{"formula": "Cs2Na3LiAs2", "sg": "Pm", "xc": "DFT (LDA)", "hole effective mass (harmonic mean over directions) [m_0]": 0.949}
{"formula": "AlScGe2O7", "sg": "C2", "xc": "DFT-r2SCAN", "hole effective mass (harmonic mean over directions) [m_0]": 3.431}